DFT results

| compound | symmetry | case | theory | remark | surface energy [J/m2] |
|---|---|---|---|---|---|
| Ca2RuZn6 | P-3m1 | (0001) surface, 17.4 Å film | HISS | doubtful: it includes the strain energy of another functional's geometry | 0.74 |